Calculations on diffusion of interstitial fluorine in ruthenium monoaluminide (RuAl) [Pm-3m] with r2SCAN (remark: not checked against measurements) yield a classical energy barrier to three-dimensional migration (no ZPE) of 0.11 eV and a zero-point-corrected energy barrier to three-dimensional migration of 0.09 eV.
With PBEsol on rescaled r2SCAN geometries, we obtain for O migration by the interstitial mechanism in Al3Sc [Pm-3m] (remark: not checked against measurements) a classical energy barrier to three-dimensional migration (no ZPE) of 0.43 eV and a ZPE-corrected 3D migration barrier (ZPE from r2SCAN) of 0.40 eV.
With r2SCAN+rVV10 on rescaled r2SCAN geometries, we obtain for O migration by the interstitial mechanism in TiAl3 [I4/mmm] (remark: not checked against measurements) a classical energy barrier to three-dimensional migration (no ZPE) of 0.47 eV and a ZPE-corrected 3D migration barrier (ZPE from r2SCAN) of 0.46 eV.
With r2SCAN+rVV10 on rescaled r2SCAN geometries, we obtain for diffusion of interstitial chlorine in tantalum mononitride (TaN) [P-62m] (at the energy minimum Cl displaces one N atom and sits on its lattice site) (remark: not checked against measurements; the small cell strains the interstitial, raising its energy; the small cell strains the saddle, raising its energy; a lower path may have been missed) a classical energy barrier to three-dimensional migration (no ZPE) of 4.25 eV and a ZPE-corrected 3D migration barrier (ZPE from r2SCAN) of 4.26 eV.
With r2SCAN+rVV10 on rescaled r2SCAN geometries, we obtain for diffusion of interstitial carbon in niobium metal (Nb) [Im-3m] (remark: the same calculation in r2SCAN missed its lab check on diffusivities) a classical energy barrier to three-dimensional migration (no ZPE) of 1.39 eV and a ZPE-corrected 3D migration barrier (ZPE from r2SCAN) of 1.36 eV.
Calculations on diffusion of interstitial nitrogen in wolfram (W) [Im-3m] with r2SCAN (remark: this method missed its lab check on diffusivities) yield a classical energy barrier to three-dimensional migration (no ZPE) of 0.85 eV and a zero-point-corrected energy barrier to three-dimensional migration of 0.83 eV.
With RPBE on rescaled r2SCAN geometries, we obtain for C migration by the interstitial mechanism in TiSi [Pnma] (remark: not checked against measurements; reaching this path from the most stable site may cost more) a classical energy barrier to three-dimensional migration (no ZPE) of 1.67 eV and a ZPE-corrected 3D migration barrier (ZPE from r2SCAN) of 1.65 eV.
Calculations on diffusion of interstitial oxygen in rhodium monosilicide (RhSi) [Pnma] with r2SCAN+rVV10 on rescaled r2SCAN geometries (remark: not checked against measurements) yield a classical energy barrier to three-dimensional migration (no ZPE) of 1.46 eV and a ZPE-corrected 3D migration barrier (ZPE from r2SCAN) of 1.43 eV.
With PBEsol on rescaled r2SCAN geometries, we obtain for diffusion of interstitial hydrogen in hafnium mononitride (HfN) [Fm-3m] (remark: not checked against measurements) a classical energy barrier to three-dimensional migration (no ZPE) of 1.46 eV and a ZPE-corrected 3D migration barrier (ZPE from r2SCAN) of 1.43 eV.
With RPBE on rescaled r2SCAN geometries, we obtain for diffusion of interstitial bromine in titanium disilicide (TiSi₂) [Fddd] (at the energy minimum Br displaces one Si atom and sits on its lattice site) (remark: not checked against measurements; the small cell strains the saddle, raising its energy) a classical energy barrier to three-dimensional migration (no ZPE) of 2.12 eV and a ZPE-corrected 3D migration barrier (ZPE from r2SCAN) of 2.11 eV.
With r2SCAN+rVV10 on rescaled r2SCAN geometries, we obtain for diffusion of interstitial oxygen in titanium diboride (TiB₂) [P6/mmm] (remark: not checked against measurements) a classical energy barrier to three-dimensional migration (no ZPE) of 1.09 eV and a ZPE-corrected 3D migration barrier (ZPE from r2SCAN) of 1.06 eV.
Calculations on H migration by the interstitial mechanism in ScAl [Pm-3m] with RPBE on rescaled r2SCAN geometries (remark: not checked against measurements) yield a classical energy barrier to three-dimensional migration (no ZPE) of 0.21 eV and a ZPE-corrected 3D migration barrier (ZPE from r2SCAN) of 0.24 eV.